compound & system & theory & energy relative to the P4/mmm (form 1) phase [meV per atom] \\
\hline
Cu3Au-type PdCu3 & relaxed from P4/mmm polymorph 2 & PET-MAD-S 1.6 (machine-learned potential) & -2.08 \\